DFT results

Compound & System & Theory & Remark & Gibbs energy of activation at 25 °C taken as the largest increase from the reactants or any preceding minimum [kJ/mol] & log10 of the per-bond transition state theory rate in s⁻¹ at 25 °C in 1 M etchant \\
\hline
the aqueous cleavage of the Si-N bond of Si(NH2)3-N(SiH3)2 (a cluster model of silicon nitride) by HO2⁻ (keeping its O-O bond) & 3 further explicit waters, etchant at 1 mol/L, associative path & PBE0-D3(BJ)/SMD//B3LYP-D4 & this method missed its lab check; ωB97M-V's Si-N barriers are far below those from measured etch rates & 66.7 & 1.1 \\
the aqueous cleavage of the Zr-O bond of Zr(OH)3-OSi(OH)3 (a cluster model of a silicate of Zr) by HF & 3 further explicit waters, etchant at 1 mol/L, a path on which the metal first binds the new group & ωB97M-V/SMD//B3LYP-D4 & this method missed its lab check; the metal has fewer neighbors than in many solids, so may react far more easily than its film; the metal may hold too few waters; ωB97M-V's barriers on metals are below measured ones; forms with a further bridge, which can be much lower, were left out & 56.2 & 2.9 \\